TiTaCoAl$_{3}$ in Amm2, #38 (+1.5% (010) biaxial strain) was studied in vdW-DF-cx, where its volume per atom equals 15.0 Å³ per atom.

Within r2SCAN+rVV10, 1T-RhTe$_{2}$ in P$\bar{3}$m1, #164 (-1.2% (0001) biaxial strain) is found to have a density of electronic states g(E) within roughly 0.2 eV on either side of the Fermi level of 0.503 states/eV per atom, an average Fermi velocity of 6.503 10⁵ m/s, a strain energy E$_{s}$ of 3.081 meV/atom and an average in-plane normal stress (+ tensile, − compressive) of -1.758 GPa.

Ba$_{2}$ZrSnO$_{6}$ in P4/mmm, #123 was studied in LDA (remark: doubtful), where its m$_{h}$* (harmonic average over directions) equals 1.185 mₑ.

Within r2SCAN, NaInTe$_{2}$ in I4/mcm, #140 (at p = 2 GPa) is found to have a ΔV/V of -7.343 %.